Within DFT-LDA, CaTiO₂Se (space group Pmm2, #25) is found to have a minimum optical phonon frequency ω_min at the Γ point (imaginary modes negative) of -187.0 cm⁻¹.

Within HSE06 hybrid DFT, B₃AlN₂P₂ (space group P3m1, #156) is found to have a theoretical band gap of 1.58 eV.